Computed values

compound	symmetry	system	observed	functional	electron affinity [eV]
zinc-blende InP	F-43m	(110) surface, 8.3 Å film	electron affinity = 4.38 eV (single crystal, (110) face, photoelectric threshold minus gap)	PBEsol	4.0
sinoite (Si₂N₂O)	-	(010) surface plane, 11.1 Å film	-	LDA	3.9